First-principles data

Task: estimate the PET-OMat-S (machine-learned potential) result for BeAg2PbSe4 (I-4) (on the lattice of BeAg2GeSe4).
Answer: lowest optical phonon at the zone centre (negative if imaginary) 10.48 cm⁻¹

Q: What does optB88-vdW give for rhombohedral CoMoF6 (cobalt molybdenum fluoride) (No. 148) (remark: not the ground state)?
A: The net magnetic moment is 0.34 μB/atom.

Q: What does rigid-ion Morse (force field) give for orthorhombic Ba3Ti2O7 (barium titanium oxide) (No. 42) (remark: doubtful)?
A: The volume is 14.3 Å³/atom.

Task: estimate the r2SCAN+SOC result for monoclinic YScN2 (yttrium scandium nitride) (No. 12).
Answer: volume 13.1 Å³/atom

Q: What does PBEsol give for cubic Ba2ScAuO6 (barium scandium gold oxide) (No. 225)?
A: The elastic constant C44 is 82.70 GPa, the Poisson's ratio (Hill average) is 0.258, the longitudinal speed of sound in a polycrystal is 5.957 km/s, the transverse speed of sound in a polycrystal is 3.403 km/s and the elastic Debye temperature is 473.3 K.

Q: What does GW (G0W0@r2SCAN) give for B3 beryllium selenide?
A: The calculated band gap is 3.95 eV.
Experimentally, it has a band gap of 4.2 eV.

Task: estimate the HISS+SOC result for InGa2AlSb4 (R3m).
Answer: mean electron effective mass 0.06 m_e

Task: estimate the PBEsol result for orthorhombic FrNa3I4 (francium sodium iodide) (No. 65) (remark: doubtful).
Answer: hole mass (harmonic mean over directions) 0.903 m_e

Task: estimate the rev-vdW-DF2 result for Ca2SrHf2O7 (I4/mmm) (remark: doubtful: it includes the strain energy of another functional's geometry).
Answer: formation energy -3.48 eV/atom

Q: What does r²SCAN give for Zn3In (R-3m)?
A: The lattice constant a is 3.103 Å, the lattice constant c is 25.39 Å, the density is 7.317 g/cm³ and the mean distance to the nearest neighbour is 2.701 Å.

Q: What does rev-vdW-DF2 give for triclinic Cu2TlAlSeS3 (No. 1) (remark: doubtful: it includes the strain energy of another functional's geometry)?
A: The energy of mixing from Cu2TlAlSe4 and Cu2TlAlS4 in the I-4 structure is 2.387 meV/atom.

Q: What does PBEsol give for rhombohedral ordered Mg0.25Cd0.75S (No. 160) (-4.5% biaxial strain in the (10-10) plane) (remark: without LO-TO splitting)?
A: The highest zone-center phonon frequency is 377 cm-1.

Task: estimate the HSE06 result for tetragonal Ta-Zr-Cr-Ru compound TaZrCrRu (No. 99) (remark: without LO-TO splitting).
Answer: highest zone-center phonon frequency 266 cm-1

Q: What does PBEsol give for orthorhombic KAuS2 (potassium gold sulfide) (No. 47)?
A: The elastic Debye temperature is 157.6 K.

Task: estimate the HSE06 result for orthorhombic ordered NbAs0.125P0.875 (No. 35).
Answer: shear modulus (Hill average) 118.1 GPa, Young's modulus (Hill average) 297.4 GPa, Poisson's ratio (Hill average) 0.259, longitudinal speed of sound in a polycrystal 7.317 km/s, transverse speed of sound in a polycrystal 4.174 km/s and elastic Debye temperature 549.9 K

Task: estimate the PET-OMat-S (machine-learned potential) result for monoclinic Cs2AuScH6 (cesium gold scandium hydride) (No. 8).
Answer: lowest optical phonon at the zone centre (negative if imaginary) 33.63 cm⁻¹

Task: estimate the LDA result for rhombohedral Sn6PbSi3 (tin lead silicide) (No. 160).
Answer: density of states within about 0.2 eV of the Fermi level 0.181 states/eV per atom

Q: What does LDA give for rhombohedral ordered CaS0.5Se0.5 (No. 166) (+0.75% uniaxial strain along [0001])?
A: The energy relative to the unstrained cell is 0.332 meV/atom and the uniaxial stress, positive in tension is 0.620 GPa.

Q: What does MACE-MPA-0 (machine-learned potential) give for orthorhombic ordered Mg0.25Cd0.75Se0.25Te0.25S0.5 (No. 38)?
A: The formation energy is -0.73 eV/atom.

Task: estimate the MACE-MPA-0 (machine-learned potential) result for TaNb3Au (Cm).
Answer: bulk modulus 164 GPa

Task: estimate the evGW@r2SCAN result for rhombohedral MgSnBr6 (magnesium tin bromide) (No. 148) (-3% biaxial strain in the (0001) plane).
Answer: calculated band gap 3.51 eV

Task: estimate the MACE-MPA-0 (machine-learned potential) result for Ga7P2N4Sb (R3m).
Answer: bulk modulus 47 GPa

Q: What does PET-MAD-S 1.6 (machine-learned potential) give for orthorhombic GaIn2P3 (gallium indium phosphide) (No. 44)?
A: The volume is 23.8 Å³/atom.

Q: What does HSE06 give for trigonal ordered Mg0.5Cd0.5S0.5Te0.5 (No. 156) (+0.5% uniaxial strain along [0001])?
A: The calculated smallest direct gap is 1.533 eV, the energy relative to the unstrained cell is 0.135 meV/atom and the uniaxial stress, positive in tension is 0.298 GPa.

Q: What does HSE06 give for tetragonal Ni5SnSb (nickel tin antimonide) (No. 123)?
A: The density of states within about 0.2 eV of the Fermi level is 0.344 states/eV per atom.

Q: What does HSE06 give for trigonal YAgTe2 (yttrium silver telluride) (No. 156)?
A: The calculated band gap is 1.65 eV.

Q: What does optPBE-vdW give for K2PbBr4 (C2/m) (remark: doubtful: it relaxed to a cell whose proportions differ from the given one's by over 8%)?
A: The hole mass (harmonic mean over directions) is 1.517 m_e, the shear modulus (Hill average) is 6.54 GPa, the Young's modulus (Hill average) is 17.05 GPa, the Poisson's ratio (Hill average) is 0.302 and the longitudinal speed of sound in a polycrystal is 2.410 km/s.

Task: estimate the r²SCAN result for hexagonal V3N (vanadium nitride) (No. 182) (on the lattice of Co3N) (remark: without LO-TO splitting).
Answer: highest zone-center phonon frequency 850 cm-1

Task: estimate the HSE06 result for tetragonal Y-Ag compound Y5Ag (No. 123).
Answer: calculated band gap 0.00 eV

Q: What does DD-RSH-CAM give for monoclinic Y2H2O2SeS (No. 6)?
A: The calculated band gap is 4.57 eV.

Task: estimate the LDA result for TiPtS2Se2 (P-3m1) (at 1.5 GPa).
Answer: density of states within about 0.2 eV of the Fermi level 0.256 states/eV per atom

Q: What does SevenNet-l3i5+D3(BJ) (machine-learned potential) give for tetragonal magnesium selenate (No. 82)?
A: The lowest optical phonon at the zone centre (negative if imaginary) is 100.0 cm⁻¹.